Calculated properties

With r2SCAN, we obtain for an O atom (bonded to 1 In and 2 Ga; 3.75 Å from the defect) at an O vacancy holding one H (charge -1; as H on metal; the missing O was bonded to 3 In and 1 Ga; nearest metals In at 1.6 Å, In at 1.8 Å, In at 2.2 Å, Zn at 3.5 Å and Ga at 3.6 Å) in amorphous InGaZnO$_4$ (a-InGaZnO$_4$) (remark: not checked against measurements; a learned potential made the glass; metals trap two of the electrons, and in HSE06 such forms are almost never as stable as charge +1; without the cell's charged background, about 0.2 eV higher per unit of positive charge; with the core hole its sign may differ) an initial-state O 1s binding energy relative to the average for oxygen in the defect-free film of 0.05 eV and a defect-induced initial-state shift in the O 1s binding energy of the same atom of -0.19 eV.